Relaxed structures from a DFT study of these cases:
- a regular Sn-Al bond with added F near the interface of amorphous Al2O3 on SnO(001)
- a regular Sn-Al bond near the interface of amorphous Al2O3 on SnO(001)

They can include metastable forms and reference structures, such as a clean host or a free molecule. Learned potentials proposed many of the starting structures, and made any amorphous part.

A periodic cell (Al50FO123Sn48, net moment 1 μB), relaxed in r2SCAN+rVV10:
222
Lattice="10.7281 0 0 0 10.7281 0 0 0 28.4067" pbc="T T T"
Sn 7.344 2.016 1.621
Sn 4.742 4.644 1.624
Sn 10.184 4.812 1.605
Sn 7.345 7.438 1.61
Sn 9.944 10.178 1.633
Sn 2.017 2.047 1.688
Sn 4.505 9.998 1.839
Sn 2 7.466 1.86
O 8.804 3.449 2.662
O 8.789 6.136 2.73
O 5.911 0.611 2.77
O 0.571 0.796 2.82
O 3.419 6.037 2.771
O 6.108 5.984 2.763
O 8.606 8.812 2.815
O 0.545 8.864 2.837
O 8.585 0.789 2.922
O 6.119 3.297 2.881
O 3.436 3.355 2.892
O 0.749 3.471 2.861
O 0.742 6.153 2.945
O 5.924 8.662 2.85
O 3.228 0.688 2.975
O 3.217 8.675 3.155
Sn 10.026 2.137 3.941
Sn 7.472 4.715 3.885
Sn 4.709 2.014 4.012
Sn 2.089 4.717 4.004
Sn 4.73 7.288 4.021
Sn 9.992 7.474 3.96
Sn 7.294 10.096 3.974
Sn 1.847 10.152 4.076
Sn 2.059 2.017 6.428
Sn 7.415 1.995 6.428
Sn 4.813 4.655 6.426
Sn 10.175 4.711 6.411
Sn 2.125 7.381 6.429
Sn 7.481 7.365 6.414
Sn 4.725 10.028 6.435
Sn 10.077 10.076 6.426
O 8.807 3.36 7.516
O 6.189 5.987 7.549
O 0.734 8.743 7.526
O 6.109 8.686 7.539
O 6.043 0.63 7.569
O 0.682 0.693 7.558
O 3.365 0.654 7.566
O 8.72 0.678 7.595
O 3.442 3.33 7.562
O 6.123 3.312 7.62
O 0.755 3.373 7.585
O 0.821 6.05 7.568
O 3.507 6.014 7.552
O 8.861 6.044 7.564
O 3.43 8.691 7.632
O 8.787 8.711 7.595
Sn 4.744 1.979 8.732
Sn 10.108 2.026 8.712
Sn 2.135 4.691 8.714
Sn 7.505 4.677 8.714
Sn 4.827 7.337 8.72
Sn 10.174 7.383 8.709
Sn 7.417 10.035 8.729
Sn 2.05 10.057 8.718
Sn 2.089 1.973 11.137
Sn 10.218 4.593 11.101
Sn 2.37 7.354 11.075
Sn 10.157 10.06 11.087
Sn 7.423 1.944 11.201
Sn 4.923 4.637 11.186
Sn 7.618 7.301 11.188
Sn 4.841 10.006 11.214
O 1.01 5.965 12.041
O 0.938 8.715 12.044
O 0.699 0.648 12.238
O 3.459 3.315 12.232
O 8.821 3.276 12.243
O 3.394 0.637 12.266
O 8.747 0.587 12.266
O 0.763 3.309 12.321
O 3.663 6.01 12.312
O 6.338 5.959 12.314
O 9.041 5.959 12.286
O 6.284 8.65 12.292
O 8.995 8.654 12.323
O 6.08 0.597 12.389
O 6.123 3.273 12.38
O 3.591 8.674 12.405
Sn 10.459 7.335 13.228
Sn 2.193 4.665 13.392
Sn 2.099 10.02 13.437
Sn 4.741 1.968 13.504
Sn 10.139 1.965 13.475
Sn 7.607 4.638 13.53
Sn 4.958 7.314 13.534
Sn 7.553 9.967 13.501
F 8.623 7.037 14.889
O 10.182 4.479 15.661
Al 9.985 6.492 15.878
O 1.169 6.162 16.127
O 2.806 8.687 16.468
Al 1.061 4.462 16.574
O 10.538 8.136 16.684
O 2.274 3.334 16.901
Al 1.563 7.628 16.966
O 8.712 5.919 17.117
Al 9.29 4.277 17.183
O 0.298 1.447 17.36
O 8.602 10.682 17.355
O 8.373 2.861 17.613
Al 3.603 9.676 17.617
Al 9.599 9.209 17.68
Al 1.925 1.899 17.794
O 5.533 3.947 17.752
O 3.145 0.608 17.911
Al 9.429 1.419 17.92
O 5.402 9.319 18.018
O 0.056 4.541 18.145
O 8.06 8.447 18.079
Al 7.073 10.125 18.241
Al 6.712 2.893 18.425
O 4.137 6.614 18.542
Al 8.127 6.756 18.517
O 1.465 7.038 18.695
O 6.45 1.153 18.751
O 6.519 6.556 19.034
Al 5.301 7.829 19.033
Al 5.503 5.067 19.086
O 2.824 9.241 19.163
O 10.464 9.371 19.247
Al 0.266 5.818 19.408
O 9.323 1.174 19.649
O 1.984 1.894 19.679
Al 3.002 6.104 19.746
O 9.246 6.099 19.705
Al 2.792 0.22 19.839
O 6.873 4.006 19.85
Al 1.321 8.525 19.962
O 7.437 10.054 20.028
O 1.672 4.951 20.239
Al 6.196 0.717 20.519
O 4.34 5.086 20.5
Al 9.303 10.029 20.49
O 4.329 0.528 20.7
Al 1.876 3.239 20.829
O 5.452 8.342 20.762
O 0.325 7.233 20.854
Al 9.752 1.983 21.101
O 2.774 7.282 21.101
O 1.65 9.948 21.131
Al 9.221 6.638 21.447
O 8.721 8.423 21.367
O 6.024 2.238 21.478
O 0.353 2.996 21.63
Al 7.033 3.833 21.62
Al 7.003 8.948 21.579
O 9.838 0.361 21.87
O 3.326 3.106 21.856
O 8.631 3.094 21.896
Al 4.397 1.74 22.01
O 7.661 5.747 21.968
Al 4.234 7.854 21.965
Al 1.278 6.384 22.137
O 6.634 10.624 22.165
Al 4.118 4.784 22.285
O 10.381 5.534 22.436
O 4.775 6.436 22.804
Al 1.883 9.433 22.783
Al 9.903 3.85 22.981
O 2.415 5.235 22.967
O 3.644 9.162 23.009
O 5.803 4.261 23.064
Al 6.522 6.294 23.201
O 6.705 8.183 23.151
O 1.286 7.803 23.295
Al 10.311 0.537 23.563
O 4.189 1.024 23.605
Al 7.207 0.562 23.652
O 1.159 10.564 23.9
O 10.311 2.246 23.993
O 7.103 2.214 24.186
O 8.771 10.635 24.18
O 8.93 4.343 24.417
Al 4.482 9.931 24.378
Al 5.673 3.304 24.721
O 3.8 3.622 24.702
Al 2.456 4.771 24.693
O 6.966 6.574 24.906
O 6.236 10.349 24.865
Al 1.26 7.397 24.998
Al 6.757 8.388 24.95
Al 3.541 1.783 25.139
O 0.887 4.24 25.292
O 4.958 8.359 25.296
Al 8.2 2.932 25.488
O 2.705 6.386 25.468
O 10.492 6.665 25.54
Al 0.296 2.48 25.646
O 3.414 10.552 25.668
O 1.909 1.776 25.76
Al 9.91 4.967 25.771
O 5.101 1.985 25.934
O 1.235 8.861 25.886
Al 1.495 10.676 25.861
O 6.788 3.97 25.961
Al 8.92 10.548 25.965
O 10.513 0.537 26.073
O 8.307 8.808 26.096
Al 4.151 7.149 26.327
Al 6.146 0.696 26.437
Al 6.889 5.654 26.405
O 7.845 1.135 26.472
O 9.661 3.262 26.527
Al 9.426 7.494 26.757
O 8.591 5.916 26.938
O 5.375 6.183 27.058
Al 3.725 9.936 27.394
O 3.272 8.19 27.46
O 5.366 10.458 27.61
Al 1.449 8.624 27.665
O 1.987 10.345 27.768
O 10.536 8.058 27.985

A periodic cell (Al50FO123Sn48, charge +1), relaxed in r2SCAN+rVV10:
222
Lattice="10.7281 0 0 0 10.7281 0 0 0 28.4067" pbc="T T T"
Sn 10.012 4.708 1.635
Sn 7.178 7.315 1.646
Sn 7.154 1.899 1.669
Sn 1.822 2.006 1.707
Sn 4.592 4.569 1.665
Sn 9.738 10.089 1.652
Sn 1.855 7.42 1.841
Sn 4.333 9.938 1.867
O 8.625 3.321 2.68
O 5.715 0.516 2.849
O 0.362 0.732 2.813
O 5.958 5.883 2.837
O 3.272 5.991 2.778
O 8.64 6.007 2.786
O 5.738 8.559 2.847
O 0.37 8.793 2.822
O 5.939 3.197 2.925
O 3.261 3.308 2.918
O 0.566 3.414 2.93
O 0.604 6.104 2.927
O 8.427 8.692 2.852
O 3.022 0.634 2.978
O 8.384 0.662 2.982
O 3.047 8.643 3.174
Sn 7.316 4.597 3.931
Sn 4.507 1.936 4.047
Sn 9.836 2.042 3.972
Sn 1.926 4.679 4.022
Sn 4.551 7.215 4.043
Sn 9.84 7.383 3.974
Sn 7.098 9.971 4.016
Sn 1.641 10.091 4.075
Sn 7.191 1.832 6.49
Sn 1.853 1.947 6.501
Sn 4.632 4.526 6.5
Sn 10.001 4.615 6.506
Sn 7.235 7.202 6.514
Sn 1.844 7.307 6.521
Sn 4.423 9.907 6.502
Sn 9.785 9.943 6.514
O 8.643 3.207 7.544
O 5.77 0.463 7.634
O 0.413 0.615 7.583
O 3.281 5.925 7.568
O 5.791 8.516 7.595
O 8.443 0.523 7.749
O 3.09 0.569 7.68
O 5.96 3.142 7.724
O 3.282 3.244 7.676
O 0.597 3.305 7.729
O 5.977 5.825 7.714
O 8.664 5.897 7.701
O 8.481 8.554 7.739
O 0.405 8.656 7.681
O 0.604 5.998 7.754
O 3.106 8.61 7.773
Sn 9.881 1.901 8.741
Sn 4.529 1.844 8.815
Sn 7.32 4.492 8.796
Sn 1.968 4.613 8.807
Sn 4.542 7.209 8.762
Sn 9.905 7.273 8.824
Sn 7.095 9.879 8.811
Sn 1.754 9.994 8.811
Sn 9.985 4.185 11.097
Sn 2.235 7.224 11.212
Sn 6.923 7.164 11.167
Sn 9.866 10.219 11.174
Sn 1.944 1.885 11.344
Sn 4.777 4.398 11.347
Sn 7.167 1.683 11.384
Sn 4.369 9.888 11.442
O 8.801 5.6 12.203
O 0.398 0.72 12.336
O 8.699 2.994 12.309
O 3.469 5.863 12.317
O 8.306 8.33 12.33
O 0.321 8.826 12.311
O 0.863 6.087 12.382
O 5.697 8.434 12.421
O 3.38 3.154 12.474
O 0.65 3.319 12.514
Sn 9.94 7.194 12.508
O 8.46 0.347 12.59
O 5.767 0.38 12.562
O 3.071 0.499 12.621
O 6.039 3.064 12.633
O 6.105 5.752 12.553
O 3.064 8.509 12.742
Sn 7.46 4.451 13.62
Sn 2.037 4.578 13.565
Sn 7.157 9.716 13.644
Sn 9.954 1.885 13.684
Sn 4.551 1.803 13.771
Sn 4.569 7.12 13.753
Sn 1.705 9.889 13.764
F 9.815 7.071 14.512
O 10.61 4.678 15.665
Al 10.542 6.644 16.059
O 1.683 6.316 16.226
O 3.249 8.843 16.336
O 0.01 8.272 16.643
Al 1.411 4.603 16.66
O 8.953 6.072 16.945
O 2.654 3.574 17.126
Al 9.555 4.416 17.074
Al 2.582 7.5 17.196
O 8.866 0.066 17.319
O 0.569 1.72 17.269
O 8.648 2.983 17.509
Al 3.867 9.917 17.535
Al 9.815 9.281 17.641
O 5.822 3.988 17.677
Al 2.185 2.072 17.827
O 3.414 0.815 17.869
Al 9.712 1.537 17.861
O 8.222 8.561 18.025
O 5.618 9.473 17.977
O 0.257 4.725 18.119
Al 7.315 10.238 18.196
Al 7.015 2.941 18.339
O 4.046 6.97 18.298
Al 8.267 6.851 18.365
O 6.685 1.239 18.689
O 1.64 7.13 18.713
O 6.587 6.603 18.757
Al 5.447 7.941 18.898
O 2.922 9.399 18.993
Al 5.823 5.015 19.064
O 10.626 9.469 19.232
Al 0.41 5.959 19.412
O 9.563 1.312 19.584
O 9.36 6.237 19.611
O 2.143 1.968 19.681
Al 3.149 6.226 19.681
Al 2.954 0.309 19.818
O 7.142 4.048 19.807
Al 1.469 8.638 19.889
O 7.643 10.164 19.993
O 1.846 5.058 20.221
O 4.552 5.266 20.313
Al 6.382 0.806 20.462
Al 9.475 10.102 20.471
O 4.513 0.613 20.636
O 5.634 8.393 20.642
Al 2.049 3.344 20.803
O 0.471 7.322 20.805
O 2.958 7.403 21.023
Al 9.962 2.062 21.073
O 1.856 10.025 21.069
O 8.873 8.504 21.341
O 6.208 2.325 21.411
Al 9.356 6.723 21.388
Al 7.159 9.033 21.526
O 0.554 3.077 21.631
Al 7.235 3.89 21.606
O 3.565 3.235 21.726
O 10.012 0.436 21.827
O 8.828 3.168 21.85
O 7.805 5.823 21.893
Al 4.42 7.962 21.89
Al 4.581 1.826 21.954
Al 1.433 6.459 22.078
O 6.763 10.699 22.112
Al 4.298 4.89 22.181
O 10.529 5.611 22.357
O 4.937 6.516 22.69
Al 2.048 9.507 22.732
O 2.591 5.311 22.879
O 3.813 9.249 22.944
Al 10.081 3.927 22.951
O 5.96 4.349 22.992
Al 6.668 6.361 23.14
O 6.812 8.257 23.082
O 1.45 7.874 23.231
Al 10.445 0.594 23.544
O 4.322 1.116 23.542
Al 7.328 0.628 23.613
O 1.311 10.636 23.837
O 10.427 2.309 23.944
O 7.232 2.291 24.112
O 8.89 10.69 24.118
O 9.057 4.424 24.346
Al 4.614 9.998 24.346
O 3.94 3.688 24.638
Al 2.603 4.843 24.612
Al 5.804 3.369 24.672
O 7.091 6.645 24.842
O 6.357 10.416 24.823
Al 1.393 7.466 24.938
Al 6.872 8.456 24.897
Al 3.674 1.852 25.091
O 1.012 4.316 25.166
O 5.075 8.421 25.249
Al 8.335 3.001 25.421
O 2.834 6.45 25.4
O 10.618 6.741 25.47
Al 0.432 2.56 25.58
O 3.544 10.628 25.621
O 2.038 1.852 25.707
Al 10.03 5.048 25.704
Al 1.627 0.018 25.808
O 1.366 8.931 25.817
O 5.237 2.051 25.883
O 6.925 4.04 25.895
Al 9.037 10.611 25.908
O 10.635 0.597 25.977
O 8.415 8.874 26.03
Al 7.011 5.723 26.347
Al 4.264 7.215 26.29
Al 6.264 0.76 26.424
O 7.968 1.204 26.411
O 9.801 3.344 26.456
Al 9.541 7.567 26.682
O 8.716 5.989 26.865
O 5.491 6.236 26.991
O 3.369 8.25 27.423
Al 3.833 10.002 27.371
Al 1.551 8.698 27.602
O 5.469 10.523 27.589
O 2.088 10.417 27.699
O 10.633 8.154 27.906

A periodic cell (Al50FO123Sn48, charge -1), relaxed in r2SCAN+rVV10:
222
Lattice="10.7281 0 0 0 10.7281 0 0 0 28.4067" pbc="T T T"
Sn 10.025 4.706 1.627
Sn 7.205 7.365 1.632
Sn 9.756 10.091 1.645
Sn 7.151 1.949 1.657
Sn 1.821 1.996 1.701
Sn 4.598 4.6 1.656
Sn 1.879 7.405 1.836
Sn 4.345 9.972 1.863
O 8.624 3.35 2.683
O 8.662 6.04 2.743
O 5.716 0.575 2.822
O 0.366 0.708 2.808
O 5.979 5.94 2.794
O 3.294 5.997 2.791
O 5.765 8.617 2.83
O 0.397 8.769 2.797
O 8.387 0.689 2.927
O 3.259 3.31 2.877
O 5.937 3.256 2.913
O 0.566 3.388 2.915
O 0.626 6.076 2.902
O 8.454 8.72 2.861
O 3.025 0.639 2.973
O 3.076 8.649 3.138
Sn 7.323 4.648 3.921
Sn 4.51 1.971 4.043
Sn 9.837 2.039 3.97
Sn 1.932 4.663 4.021
Sn 4.581 7.25 4.039
Sn 9.863 7.383 3.967
Sn 7.114 10.019 4.009
Sn 1.658 10.078 4.074
Sn 1.843 1.912 6.49
Sn 7.202 1.907 6.484
Sn 4.642 4.574 6.486
Sn 10.004 4.584 6.474
Sn 1.902 7.276 6.483
Sn 7.266 7.273 6.475
Sn 4.46 9.946 6.489
Sn 9.819 9.948 6.482
O 0.43 0.562 7.581
O 5.787 0.557 7.593
O 3.267 3.24 7.592
O 8.634 3.24 7.575
O 0.64 5.923 7.639
O 3.318 5.926 7.592
O 6.003 5.917 7.636
O 8.679 5.93 7.582
O 0.47 8.607 7.575
O 5.843 8.606 7.573
O 3.105 0.561 7.657
O 8.464 0.559 7.654
O 0.579 3.243 7.689
O 5.949 3.238 7.701
O 3.165 8.604 7.7
O 8.526 8.601 7.694
Sn 4.528 1.892 8.791
Sn 9.889 1.885 8.773
Sn 1.961 4.583 8.775
Sn 7.33 4.583 8.775
Sn 4.593 7.257 8.773
Sn 9.949 7.257 8.771
Sn 1.781 9.945 8.78
Sn 7.145 9.944 8.781
Sn 10.045 4.352 11.216
Sn 2.053 7.206 11.18
Sn 7.263 7.239 11.224
Sn 9.811 9.911 11.232
Sn 1.857 1.784 11.287
Sn 7.217 1.828 11.337
Sn 4.741 4.515 11.274
Sn 4.484 9.926 11.315
O 0.749 5.774 12.241
O 8.761 5.794 12.224
O 0.523 8.475 12.213
O 0.415 0.449 12.339
O 3.331 3.167 12.317
O 3.418 5.878 12.34
O 8.43 0.408 12.413
O 5.753 0.566 12.412
O 8.687 3.124 12.443
O 6.096 5.898 12.429
O 5.891 8.586 12.351
O 3.083 0.495 12.513
O 0.636 3.107 12.534
O 3.2 8.541 12.507
O 8.585 8.461 12.48
O 6.001 3.23 12.563
Sn 10.061 7.08 13.239
Sn 2.048 4.505 13.5
Sn 4.53 1.865 13.637
Sn 7.405 4.554 13.599
Sn 4.644 7.213 13.608
Sn 1.75 9.846 13.581
Sn 7.199 9.851 13.63
Sn 9.961 1.843 13.708
F 8.831 8.25 15.414
O 10.446 4.054 15.567
Al 10.113 7.106 15.864
O 1.162 6.296 16.057
O 3.127 8.683 16.429
Al 1.203 4.517 16.452
O 0.214 8.453 16.763
O 8.977 6.089 16.885
Al 1.842 7.674 16.942
O 2.453 3.47 16.958
Al 9.491 4.381 16.978
O 8.778 0.112 17.333
O 0.507 1.439 17.372
O 8.553 3.014 17.575
Al 3.816 9.76 17.574
O 5.731 4.043 17.684
Al 9.844 9.434 17.676
Al 2.114 1.988 17.773
O 3.342 0.69 17.866
Al 9.621 1.579 17.887
O 0.196 4.661 18.032
O 5.613 9.408 17.994
O 8.338 8.579 18.086
Al 7.277 10.236 18.207
Al 6.904 2.994 18.38
Al 8.349 6.859 18.367
O 4.339 6.679 18.512
O 6.627 1.255 18.721
O 1.692 7.072 18.654
O 6.736 6.634 18.877
Al 5.678 5.16 19.02
Al 5.514 7.899 18.97
O 2.982 9.319 19.097
Al 0.438 5.873 19.317
O 10.661 9.5 19.272
O 9.48 1.3 19.612
O 9.413 6.183 19.596
O 2.164 1.958 19.657
Al 3.167 6.17 19.69
Al 2.962 0.288 19.798
O 7.015 4.093 19.819
Al 1.496 8.602 19.924
O 7.608 10.151 20.005
O 1.828 5.011 20.194
O 4.508 5.155 20.448
Al 6.365 0.803 20.48
Al 9.462 10.101 20.476
O 4.502 0.594 20.66
O 5.636 8.385 20.709
Al 2.04 3.307 20.797
O 0.485 7.296 20.78
O 2.937 7.352 21.048
Al 9.913 2.064 21.075
O 1.849 10.016 21.098
O 8.879 8.492 21.333
Al 9.374 6.706 21.357
O 6.183 2.31 21.454
Al 7.163 9.02 21.545
O 0.52 3.067 21.609
Al 7.187 3.908 21.58
O 9.993 0.439 21.839
O 3.494 3.175 21.819
O 8.788 3.178 21.858
O 7.812 5.826 21.906
Al 4.398 7.923 21.911
Al 4.556 1.8 21.976
Al 1.43 6.446 22.07
O 6.776 10.689 22.135
Al 4.279 4.854 22.23
O 10.528 5.607 22.37
Al 2.046 9.497 22.749
O 4.93 6.504 22.753
Al 10.057 3.929 22.94
O 2.568 5.3 22.913
O 5.961 4.338 23.03
O 3.807 9.219 22.974
O 6.852 8.25 23.113
Al 6.677 6.358 23.154
O 1.436 7.864 23.237
Al 10.454 0.598 23.539
Al 7.34 0.619 23.627
O 4.33 1.083 23.571
O 1.308 10.626 23.859
O 10.445 2.311 23.954
O 7.244 2.275 24.145
O 8.908 10.693 24.142
O 9.07 4.412 24.368
Al 4.622 9.986 24.358
Al 2.602 4.831 24.638
Al 5.816 3.363 24.684
O 3.944 3.679 24.665
O 6.371 10.406 24.841
O 7.104 6.633 24.863
Al 1.397 7.454 24.94
Al 6.889 8.446 24.913
Al 3.685 1.838 25.108
O 1.028 4.303 25.232
O 5.093 8.412 25.266
Al 8.343 2.992 25.44
O 2.84 6.444 25.418
O 10.625 6.726 25.481
Al 0.439 2.544 25.601
O 3.554 10.611 25.644
O 2.049 1.837 25.721
Al 10.046 5.03 25.724
Al 1.636 0.003 25.826
O 1.376 8.914 25.83
O 5.245 2.042 25.901
O 6.933 4.028 25.919
Al 9.053 10.606 25.929
O 10.648 0.595 26.014
O 8.432 8.866 26.047
Al 4.276 7.206 26.297
Al 6.276 0.749 26.431
O 7.979 1.191 26.438
Al 7.021 5.712 26.362
O 9.803 3.325 26.476
Al 9.551 7.553 26.693
O 8.726 5.976 26.884
O 5.498 6.222 27.003
O 3.387 8.238 27.434
Al 3.846 9.991 27.396
Al 1.566 8.676 27.616
O 5.489 10.507 27.594
O 2.094 10.398 27.713
O 10.647 8.132 27.914

A periodic cell (Al50FO123Sn48, charge +1), relaxed in r2SCAN+rVV10:
222
Lattice="10.7281 0 0 0 10.7281 0 0 0 28.4067" pbc="T T T"
Sn 9.982 4.732 1.617
Sn 7.154 7.349 1.628
Sn 9.719 10.107 1.63
Sn 7.117 1.929 1.651
Sn 1.788 2.023 1.688
Sn 4.556 4.599 1.651
Sn 1.84 7.437 1.835
Sn 4.312 9.963 1.862
O 8.586 3.35 2.665
O 5.685 0.549 2.846
O 0.331 0.75 2.802
O 5.931 5.917 2.817
O 3.248 6.01 2.789
O 8.614 6.036 2.772
O 5.723 8.59 2.845
O 8.411 8.723 2.842
O 0.354 8.811 2.806
O 5.899 3.231 2.911
O 3.22 3.329 2.901
O 0.527 3.431 2.915
O 0.579 6.123 2.914
O 2.991 0.657 2.966
O 8.354 0.69 2.955
O 3.03 8.665 3.172
Sn 7.284 4.628 3.911
Sn 4.471 1.967 4.032
Sn 9.8 2.065 3.951
Sn 1.89 4.695 4.01
Sn 4.533 7.242 4.037
Sn 9.816 7.407 3.956
Sn 7.078 10.003 4.001
Sn 1.613 10.113 4.061
Sn 7.147 1.868 6.465
Sn 1.81 1.974 6.476
Sn 4.586 4.562 6.477
Sn 9.954 4.648 6.482
Sn 7.194 7.237 6.494
Sn 1.8 7.334 6.501
Sn 4.385 9.942 6.479
Sn 9.746 9.972 6.492
O 8.596 3.242 7.524
O 5.729 0.502 7.616
O 0.372 0.643 7.568
O 3.236 5.955 7.557
O 5.751 8.554 7.578
O 3.05 0.599 7.661
O 8.402 0.559 7.724
O 5.914 3.181 7.701
O 0.549 3.333 7.704
O 3.234 3.276 7.65
O 5.931 5.865 7.696
O 8.619 5.931 7.685
O 0.558 6.026 7.738
O 3.066 8.642 7.747
O 8.441 8.588 7.723
O 0.366 8.682 7.663
Sn 9.837 1.935 8.714
Sn 4.496 7.247 8.74
Sn 4.485 1.881 8.789
Sn 7.273 4.528 8.774
Sn 1.92 4.639 8.785
Sn 9.862 7.303 8.805
Sn 7.054 9.917 8.787
Sn 1.714 10.023 8.787
Sn 9.91 4.217 11.067
Sn 6.858 7.205 11.139
Sn 9.802 10.258 11.124
Sn 2.172 7.244 11.183
Sn 7.111 1.726 11.349
Sn 1.89 1.928 11.284
Sn 4.726 4.446 11.313
Sn 4.323 9.929 11.388
O 8.752 5.628 12.207
O 0.356 0.744 12.295
O 8.64 3.026 12.288
O 3.408 5.892 12.302
O 8.247 8.368 12.296
O 0.254 8.864 12.26
O 3.325 3.187 12.416
O 0.813 6.144 12.411
O 5.642 8.483 12.382
O 5.715 0.426 12.524
O 8.409 0.382 12.547
O 0.593 3.349 12.46
O 6.044 5.803 12.537
Sn 9.878 7.232 12.475
O 3.017 0.54 12.564
O 5.98 3.112 12.596
O 3.006 8.56 12.67
Sn 1.99 4.591 13.526
Sn 9.905 1.918 13.649
Sn 7.389 4.487 13.606
Sn 7.098 9.762 13.604
Sn 4.49 1.845 13.733
Sn 4.508 7.171 13.727
Sn 1.637 9.954 13.667
F 9.712 7.189 14.513
O 10.491 4.61 15.631
Al 10.41 6.538 15.971
O 1.517 6.285 16.071
O 3.086 8.829 16.382
Al 1.367 4.564 16.571
O 0.116 8.212 16.692
O 2.589 3.481 16.972
O 8.934 6.062 16.951
Al 1.899 7.745 16.975
Al 9.525 4.39 17.113
O 8.877 0.054 17.302
O 0.545 1.647 17.289
O 8.621 2.975 17.561
Al 3.862 9.81 17.57
O 5.801 4.051 17.667
Al 9.862 9.302 17.654
Al 2.179 2.017 17.793
O 3.389 0.729 17.864
Al 9.685 1.53 17.881
O 8.303 8.546 17.978
O 5.641 9.418 17.97
O 0.281 4.724 18.066
Al 7.323 10.225 18.189
Al 6.952 2.984 18.375
Al 8.343 6.856 18.411
O 4.337 6.719 18.478
O 6.694 1.243 18.694
O 1.711 7.119 18.661
O 6.736 6.647 18.924
Al 5.732 5.147 19.026
Al 5.516 7.919 18.978
O 3.019 9.342 19.075
O 10.693 9.45 19.223
Al 0.484 5.932 19.394
O 9.569 1.265 19.6
O 9.443 6.193 19.611
O 2.188 1.965 19.656
Al 3.223 6.181 19.699
Al 2.996 0.296 19.816
O 7.081 4.089 19.802
Al 1.566 8.595 19.941
O 7.665 10.132 19.973
O 1.884 5.025 20.186
O 4.56 5.17 20.433
Al 6.411 0.796 20.47
Al 9.517 10.093 20.464
O 4.545 0.601 20.647
O 5.66 8.417 20.705
Al 2.079 3.32 20.804
O 0.527 7.296 20.791
O 2.975 7.383 21.033
Al 9.962 2.051 21.076
O 1.881 10.022 21.088
O 8.918 8.486 21.319
O 6.226 2.315 21.423
Al 9.39 6.699 21.385
Al 7.203 9.02 21.544
O 0.556 3.075 21.597
Al 7.228 3.904 21.579
O 10.038 0.425 21.834
O 3.543 3.185 21.798
O 8.829 3.17 21.839
O 7.838 5.822 21.905
Al 4.438 7.941 21.919
Al 4.604 1.809 21.968
Al 1.461 6.454 22.097
O 6.834 10.698 22.111
Al 4.319 4.858 22.23
O 10.559 5.607 22.367
O 4.959 6.509 22.741
Al 2.075 9.511 22.752
Al 10.087 3.924 22.942
O 2.604 5.305 22.902
O 5.993 4.338 23.016
O 3.835 9.235 22.969
O 6.878 8.252 23.106
Al 6.702 6.355 23.157
O 1.467 7.876 23.24
Al 10.477 0.598 23.546
Al 7.365 0.626 23.624
O 4.366 1.094 23.56
O 10.472 2.316 23.939
O 1.339 10.64 23.852
O 7.268 2.283 24.136
O 8.928 10.696 24.135
O 9.089 4.419 24.358
Al 4.647 9.994 24.359
O 3.973 3.69 24.649
Al 2.629 4.84 24.636
Al 5.841 3.367 24.683
O 6.393 10.412 24.834
O 7.12 6.639 24.863
Al 1.421 7.466 24.948
Al 6.91 8.452 24.913
Al 3.708 1.85 25.097
O 1.046 4.316 25.208
O 5.112 8.421 25.269
Al 8.363 3 25.44
O 2.864 6.453 25.415
O 10.648 6.738 25.482
Al 0.463 2.559 25.588
O 3.573 10.622 25.633
O 2.072 1.852 25.711
Al 10.064 5.042 25.714
Al 1.656 0.021 25.816
O 1.39 8.932 25.826
O 5.267 2.048 25.895
O 6.955 4.036 25.917
Al 9.071 10.614 25.924
O 10.667 0.607 25.994
O 8.449 8.874 26.044
Al 4.296 7.214 26.303
Al 6.294 0.755 26.433
O 7.997 1.198 26.436
Al 7.039 5.72 26.365
O 9.829 3.337 26.468
Al 9.569 7.565 26.691
O 8.745 5.988 26.884
O 5.52 6.234 27.015
O 3.396 8.249 27.435
Al 3.86 10.001 27.376
Al 1.576 8.702 27.609
O 5.497 10.521 27.603
O 2.114 10.42 27.708
O 10.656 8.16 27.918
